gas-phase dissociation ZrF3(NMe2) → ZrF3 + NMe2 by ωB97M-V//ωB97X-D3(BJ) (remark: not checked against measurements) => BDE(0 K) 3.84 eV
gaseous WOCl4(OH2), name: aquatetrachlorooxotungsten by binary-encounter-Bethe (BEB) theory on Hartree-Fock orbitals with an ωB97M-V threshold (remark: not checked against measurements; Hartree-Fock's electronic state may differ from DFT's) => total electron impact ionisation cross-section at 100 eV 18.3 Å², total electron impact ionisation cross-section at 200 eV 14.7 Å², total electron impact ionisation cross-section at 500 eV 8.76 Å², total electron impact ionisation cross-section at 1000 eV 5.34 Å²
the reaction Mo(NH3)(OH)* → Mo(NH3)* + OH* on Mo/N-terminated β-Mo2N(001) by r2SCAN+rVV10//rev-vdW-DF2 (remark: the same calculation in rev-vdW-DF2 missed its lab check) => activation energy from the adsorbed reactant 0.72 eV
protolytic elimination of H₂ from IrH(CO)₄ + CH₃OH to form Ir(CH₃O)(CO)₄ in the gas phase by PBE0-D3(BJ)//ωB97X-D3(BJ) (remark: the same calculation in ωB97M-V missed its lab check on transition metals' reaction enthalpies) => ΔrH(298 K) 111.7 kJ mol⁻¹
Si(100)-(2×1), with one NH2 and one H on each dimer, and every NH2 on the same side of the row, reaction N-H* + BCl3 → N-BCl2* + HCl (first ligand exchange), 1.18 nm² cell by HSE06-D3(BJ)//r2SCAN+rVV10 with a ωB97M-V cluster correction (remark: r2SCAN+rVV10 missed its lab check on barriers) => barrier height ΔE‡ referenced to the adsorbed reactant state 0.49 eV, transition-state energy relative to the separated reactants -1.12 eV, reverse barrier (from an intermediate) 0.48 eV, largest energy rise from any state to any later state along the reaction coordinate, including product desorption 0.87 eV
a-SiO₂ with 4.1 surface OH sites per nm², band of the Si-O stretch of OH bonded to Hf and Si (mixed with the bend of OH bonded to Si; one mode per cell) at the reacting site after the step O-H* + HfCl4 → O-HfCl3* + HCl, 1.5 nm² surface cell by rev-vdW-DF2 (remark: not checked against measurements; one small patch, and a learned potential made the glass; the product may have lower forms) => infrared band strength per cell for out-of-plane polarisation 15 km/mol
NiSi2 (Fm-3m), free-standing 0.62 nm thick (111) film, 6 atomic layers, both faces Si-terminated and cut 0.78 Å above the next Ni layer, with 8 O atoms/nm² adsorbed in an ordered layer on the top face, 300 K, current along [1-21] by r2SCAN meta-GGA (remark: not checked against measurements) => Sharvin conductance per unit width with EF shifted by -0.2 eV 2.39 G₀/nm, Sharvin conductance per unit width with EF shifted by -0.1 eV 2.59 G₀/nm, Sharvin conductance per unit width with EF shifted by +0.1 eV 3.51 G₀/nm, Sharvin conductance per unit width with EF shifted by +0.2 eV 3.86 G₀/nm
ZrO₂ in the polar orthorhombic Pca2_1 structure with Al replacing 6.25% and Sc replacing 6.25% of the cations, charge-balanced by vacancies on 3.12% of the O sites, at zero stress, single quasirandom Zr₂₈Al₂Sc₂O₆₂ supercell without domain walls, tensor axes: 1 long axis, 3 along P (P = 0 in fluorite) by r2SCAN+rVV10 (remark: not checked against measurements; a more distorted form of the stress-free polar phase is lower) => d33 piezoelectric coefficient -5.4 pm/V, d31 piezoelectric coefficient 2.9 pm/V, d32 piezoelectric coefficient -3.4 pm/V, d15 piezoelectric coefficient 1.1 pm/V, d24 piezoelectric coefficient 13.5 pm/V, piezoelectric strain coefficient d33,f of a laterally clamped film, along c -5.69 pm/V
N-substituted o-ZrO₂ (Pca2₁, polar) with N on 6.25% of anion sites and compensating vacancies on 3.12% of O sites, no external stress, supercell composition Zr₃₂O₅₈N₄ by r2SCAN+rVV10 (remark: the polar phase is strongly distorted; a more distorted form of the stress-free polar phase is lower) => average Born effective charge of Zr 5.32 e, average Born effective charge of N -3.28 e, average Born effective charge of O -2.71 e
gas-phase reaction PdCl⁻ → Pd⁻ + Cl by ωB97M-V//ωB97X-D3(BJ) (remark: not checked against measurements) => ΔE_diss(0 K) 4.52 eV
dimethylaluminium chloride adsorbed on adsorbate-free W(110), intact molecule, surface coverage 0.88 nm^-2 by rev-vdW-DF2 (remark: the same calculation in r2SCAN+rVV10 missed its lab check; at best metastable, as a reacted form is lower in r2SCAN+rVV10) => binding energy relative to ½ (Me2AlCl)2 in the gas phase (negative = more stable than the free molecule) -1.43 eV
tetragonal P42/nmc ZrO₂ with Gd substituting 6.25% of the cation sites and charge-compensating vacancies on 1.56% of the O sites, +1% biaxial strain relative to the polar phase's (001) plane, lowest-energy orientation for this phase, one Zr₃₀Gd₂O₆₃ SQS cell by r2SCAN meta-GGA (remark: not checked against measurements; the tetragonal cell has distorted in this method) => smallest of the three pseudocubic lattice parameters 5.137 angstrom, length of the middle pseudocubic axis 5.150 angstrom, long-axis lattice parameter of the pseudocubic cell 5.345 angstrom
In-Zn-O in the amorphous phase (In:Zn at. ratio 1:3), Zn atom (bonded to 5 O; 1.97 Å from the defect) at an O vacancy holding one H (charge +1; as H on metal; the missing O was bonded to 1 In and 3 Zn; nearest metals In at 1.9 Å, Zn at 2.0 Å, Zn at 2.0 Å, Zn at 2.3 Å and Zn at 3.4 Å) by HSE06 on r2SCAN geometries (remark: such values missed their lab check; a learned potential made the glass; includes a lasting rearrangement of the glass) => C_Q (e²qQ/h) of ⁶⁷Zn 16.2 MHz
In₂O₃ in the amorphous state, In atom (bonded to 6 O; to 5 O without the defect; 3.79 Å from the defect) at interstitial H (charge -1; as a hydroxyl; nearest metals In at 2.3 Å, In at 2.6 Å, In at 2.7 Å, In at 2.8 Å and In at 3.0 Å) by r2SCAN meta-GGA (remark: such values missed their lab check, which had only other elements; a learned potential made the glass; it may ionize in a larger cell; metals trap two of the electrons, and in HSE06 such forms are almost never as stable as charge +1; includes a lasting rearrangement of the glass) => quadrupole coupling constant C_Q of ¹¹⁵In 219 MHz, electric field gradient asymmetry parameter 0.74
Pca2_1 ZrO₂ (001) slab in vacuum (6 cation layers), c as the polar axis, uptake of 1 H₂O per surface plus transfer of 1 H⁺ from the positive to the negative surface, cell area 27 Å² by LDA on r2SCAN+rVV10 geometries (remark: not checked against measurements) => surface energy σ (mean of both faces, relative to the crystal and free H2O at 0 K) 0.62 J m⁻², E_rel w.r.t. monoclinic P21/c bulk and H₂O(g) at 0 K 211.0 meV per cation, bulk energy of the parent phase with respect to monoclinic P21/c bulk 40.1 meV per cation
SiH2(NEt2)2 adsorbed on bare Ge(100), with buckled dimers (p(2×2)), coverage 0.39 per nm², intact by r2SCAN+rVV10 => shortest bond from adsorbate N to surface Ge 2.13 angstrom, maximum adsorption-induced Si–N bond length change 0.133 angstrom, maximum adsorption-induced C–N bond length change 0.046 angstrom, maximum adsorption-induced Si–H bond length change -0.016 angstrom
fluorine-passivated α-Al₂O₃(0001) with 10.2 fluorine atoms per nm², reaction Al* + 3 F* + C2H6(g) → Al vacancy + AlF2(C2H5)(g) + HF(g) at a top Al atom (originally bonded to 3 F and 3 O), restructured surface, 1.37 nm² supercell by ωB97M-V//r2SCAN+rVV10 (remark: r2SCAN+rVV10 missed its lab check on which materials etch; the starting site has a lower form; the surface has many rebuilt forms, and lower ones may exist) => energy change of the overall reaction per etched atom 6.37 eV
amorphous multicomponent oxide with In, Ga and Zn cations in a mole ratio of 1:1:4, O atom (neighbours Zn at 1.90 Å (which has 4 O), Zn at 1.99 Å (4 O), In at 2.16 Å (6 O); 3.13 Å from the defect) at interstitial H (charge -1; as H on metal; nearest metals Zn at 1.7 Å, In at 1.9 Å, Zn at 2.5 Å, In at 2.9 Å and Zn at 3.2 Å) by HSE06 ΔSCF on r2SCAN geometries (remark: not checked against measurements; a learned potential made the glass; usually not the lowest form at this charge; without the cell's charged background, about 0.2 eV higher per unit of positive charge) => O 1s chemical shift in binding energy, referenced to the average of all O sites in the defect-free film -1.02 eV
Ru(dmbd)(CO)3 adsorbed on Ru(0001) precovered with 7.5 NH per nm², 1.59 nm² cell, dmbd: 2,3-dimethylbutadiene by RPBE//rev-vdW-DF2 (remark: the same calculation in rev-vdW-DF2 missed its lab check on clean surfaces) => Ead (negative = bound) 0.62 eV
boron nitride (F4̄3m, No. 216), B-site Zn, 1×10²⁰ cm⁻³ of defects in the -1 charge state, neglecting phonon-carrier scattering by PBEsol (partly with r2SCAN force constants) + T-matrix and Boltzmann transport (remark: the same calculation in r2SCAN missed its lab check on dopants that give free carriers; the defect's scattering is probably a little low) => lattice thermal conductivity at room temperature with defect scattering from force-constant changes only 530 W m-1 K-1
low-density amorphous InGaZnO₄ (4.75 g/cm³), O atom (bonded to 1 In, 1 Ga and 1 Zn; 2.87 Å from the defect) at an O vacancy holding two H (charge 0; as two H on metals; the missing O was bonded to 2 In and 1 Ga; nearest metals Ga at 1.9 Å, In at 2.3 Å, In at 2.3 Å, In at 3.5 Å and Zn at 4.0 Å) by LAK on r2SCAN geometries (remark: such values missed their lab check; a learned potential made the glass; the sign means little, as η is near 1) => ¹⁷O quadrupolar coupling constant C_Q -4.37 MHz
the reaction SiClCH2CHCH2* → SiCH2CHCH2* + Cl* on Ni-terminated δ-Ni2Si(100) (axes b < a < c) by RPBE//rev-vdW-DF2 => activation energy from the adsorbed reactant 0.36 eV
gaseous Mo(O)Et, name: ethyloxomolybdenum by ωB97X-D3(BJ) => ZPVE 1.802 eV
CuCl2(001), reaction CuH* + Cl* → Cu vacancy + CuHCl(g) at a top Cu atom (originally bonded to 4 Cl), 1.67 nm² cell by r2SCAN+rVV10 (remark: not checked against measurements; a lower magnetic state may exist; a state may be metastable) => energy required for desorption of the etch product 3.78 eV